| crystal | space group | functional | result |
|---|---|---|---|
| CaAg2LiBr6 | P-1 | r2SCAN+rVV10 | nearest neighbours (Ag–Br) 2.66 Å; nearest neighbours (Li–Br) 2.68 Å; nearest neighbours (Ca–Br) 2.85 Å |
| Rb2NaMnBr6 | Fm-3m | r2SCAN+U+rVV10 | nearest neighbours (Mn–Br) 2.56 Å; nearest neighbours (Na–Br) 2.80 Å; nearest neighbours (Rb–Br) 3.80 Å |
| AuSr2 | Pnnm | r2SCAN meta-GGA | nearest neighbours (Sr–Au) 3.12 Å |
| C8H2Br4S2 | C2/c | r2SCAN+rVV10 | nearest neighbours (C–H) 1.08 Å; nearest neighbours (C–C) 1.37 Å; nearest neighbours (C–S) 1.71 Å; nearest neighbours (C–Br) 1.87 Å |
| Ga3Pd2Rh | P4/mmm | r2SCAN meta-GGA | nearest neighbours (Rh–Ga) 2.61 Å; nearest neighbours (Pd–Ga) 2.65 Å |
| Zr2N2Se | Immm | r2SCAN meta-GGA | nearest neighbours (Zr–N) 2.15 Å; nearest neighbours (Zr–Se) 2.79 Å |
| VIn2Cl5 | Imm2 | r2SCAN+U+rVV10 | nearest neighbours (V–Cl) 2.21 Å; nearest neighbours (In–Cl) 3.08 Å |
| TiCu3Al2 | P63/mmc | r2SCAN meta-GGA | nearest neighbours (Cu–Al) 2.42 Å; nearest neighbours (Ti–Cu) 2.67 Å |